| compound | space group | case | functional | remark | result |
|---|---|---|---|---|---|
| Ti4WRu3 intermetallic | No. 123 | (110) surface plane, 6.5-Å-thick slab | DFT-HSE06 | - | work function 4.65 eV |
| Mg3La3Pt2Pd | P-62m | (10-10) surface, 19.8 Å film | DFT-HSE06 | - | calculated band gap 0.00 eV |
| CdAl4As4Se | No. 160 | (11-20) surface plane, 8.1-Å-thick slab | DFT-r2SCAN | - | electron affinity 3.95 eV |
| BaAsF | No. 63 | - | optPBE-vdW | doubtful | density of states within about 0.2 eV of the Fermi level 0.170 states/eV per atom |
| perovskite SrIrO3 | - | - | DFT (LDA) | - | density of states within about 0.4 eV of the Fermi level 0.634 states/eV per atom |
| In5Ga2PSb6 | No. 8 | neutral point defect V_Ga (site 1 of 2), supercell size: 42 atoms | BEEF-vdW | doubtful | net spin moment of the cell 0.933 μB |
| hexagonal Mn3Sn | No. 194 | point defect Ge_Sn, 1 in every 6 substituted | HISS | - | density of states within about 0.4 eV of the Fermi level 0.439 states/eV per atom; spin polarisation near the Fermi level -58.15 %; net spin moment of the cell 74.96 μB; largest spin moment on one atom 4.240 μB |
| monoclinic magnesium wolframate | - | point defect Hf_W, 1 in every 8 substituted | r²SCAN+D3(BJ) | - | net spin moment of the cell 2 μB; largest spin moment on one atom 0.732 μB |